We ran r2SCAN on lithium replacing magnesium in MgSO₄ in Pmn2₁ (1 of 4 replaced) and found that its net spin moment of the cell is 1 μB and its largest spin moment on one atom is 0.128 μB. When the (110) surface of TiMoSn in I4/mmm (8.9 Å film) is calculated with r2SCAN+D3(BJ) (remark: doubtful: it includes the strain energy of another functional's geometry), the surface energy is 1.96 J/m2.